At the ωB97M-V//ωB97X-D3(BJ) level, gaseous SiH2(OSiH3) (name: dihydrido(siloxo)silicon) shows a change in the cation's energy on relaxing from the neutral's geometry of -1.23 eV and a change in the anion's energy on relaxing from the neutral's geometry of -0.75 eV.

At the DFT-r2SCAN level, wurtzite GaN alloyed with Sc at 25% of the cation sites (stress-free, one quasi-random Ga36Sc12N48 cell) (remark: not checked against measurements) shows a static permittivity perpendicular to c (at fixed strain) of 10.46 and a static permittivity along c (at fixed strain) of 12.57.

According to r²SCAN+rVV10, polar orthorhombic (Pca21) ZrO2 with Ga on 6.25% of the cation sites and compensating vacancies on 1.56% of the O sites (stress-free, one quasi-random Zr30Ga2O63 cell, uniform polarization reversal through the tetragonal structure) (remark: not checked against measurements; the reversed state isn't stable) has a barrier to reach the tetragonal phase of 9.7 meV per formula unit.

According to scalar-relativistic r²SCAN, an isolated system of one neutral cobalt atom and one neutral copper atom (lowest electronic state found, head-on collision, by centre-of-mass energy) (remark: not checked against measurements; r2SCAN's free Co atom has a configuration that isn't the lowest in CCSD(T)) has a distance of closest approach (at 1 eV) of 1.669 Å, a distance of closest approach (at 3 eV) of 1.576 Å, a distance of closest approach (at 10 eV) of 1.403 Å, a distance of closest approach (at 30 eV) of 1.190 Å and a distance of closest approach (at 100 eV) of 0.952 Å.

According to HSE06 on r²SCAN geometries, an In atom (bonded to 5 O; 3.84 Å from the defect) at an O vacancy holding one H (charge -1; as H on metal; the missing O was bonded to 1 In, 2 Ga and 1 Zn; nearest metals Zn at 1.8 Å, Ga at 2.2 Å, Ga at 2.4 Å, In at 2.5 Å and Ga at 2.9 Å) in amorphous InGaZnO4 (remark: such values missed their lab check, which had only other elements; a learned potential made the glass; it may ionize in a larger cell; metals trap two of the electrons, and in HSE06 such forms are almost never as stable as charge +1; includes a lasting rearrangement of the glass) has a quadrupole coupling C_Q of ¹¹⁵In of 271 MHz.

According to LC-ωPBE-D3(BJ)/SMD//B3LYP-D4, Al–O cleavage of [Al(OH)3-OSi(OH)3]⁻(aq) by OH⁻(aq) (Al silicate cluster model) (3 further explicit waters, etchant at 1 mol/L, hydrolysis) (remark: this method missed its lab check; the change with temperature is unreliable; continuum solvation is poor at so high a charge; the metal has fewer neighbors than in many solids, so may react far more easily than its film; the metal may hold too few waters; ωB97M-V's barriers on metals are below measured ones; forms with a further bridge, which can be much lower, were left out) has a log10 of the Eyring rate per bond in s⁻¹ (80 °C, 1 mol/L of etchant) of 4.6.

According to LAK on r²SCAN geometries, a Zn atom (neighbours O at 1.91, 1.95 and 1.96 Å; nearest metal Zn at 2.84 Å; 2.03 Å from the defect) at an O vacancy (charge +1; the missing O was bonded to 1 In and 3 Zn; nearest metals Zn at 1.9 Å, Zn at 2.0 Å, Zn at 2.1 Å, In at 2.2 Å and Zn at 3.1 Å) in non-crystalline In-Zn oxide of metal composition In:Zn = 1:3 (remark: a learned potential made the glass; it may ionize in a larger cell; this form is never the stable one in HSE06) has a net s spin on the atom (in its PAW sphere) of 0.012 electrons, a net p spin on the atom (in its PAW sphere) of 0.024 electrons and a net d spin on the atom (in its PAW sphere) of 0.013 electrons.

At the DFT-HSE06 level, O-vacancy defect near the interface of an amorphous Al2O3 film on amorphous In3GaZn2O8 (1.4 Å into the amorphous Al2O3 from interface 2, at a site bonded to 3 Al) (remark: one site in one model; this method missed its lab check) shows an isotropic Al-27 hyperfine coupling of the atom with the most spin (charge state +1) of 443.5 MHz.